Simulation summary

* slab model of the orthorhombic Pca21 ZrO2 (010) surface (free-standing, 6 cation layers), top and bottom surfaces each losing 2 O per 27 Å² cell and gaining 2 F per O lost, polar direction c: r²SCAN+rVV10 (remark: not checked against measurements; it may have no barrier to the lower form; only metastable) surface stress along the cell's 5.08 Å edge (positive if tensile) 0.27 N/m, surface stress perpendicular to the cell's 5.08 Å edge (positive if tensile) 1.22 N/m, magnitude of the shear surface stress along the cell's 5.08 Å edge 0.00 N/m